DFT results

| formula | space group | functional | remark | energy of mixing from In and Sn in the Im-3m structure [meV/atom] |
|---|---|---|---|---|
| InSn3 | Fm-3m | PET-MAD-S 1.6 (machine-learned potential) | doubtful: the cell and its end members may not have kept one structure | -5.531 |
| InSn intermetallic | #221 | PET-MAD-S 1.6 (machine-learned potential) | - | 5.614 |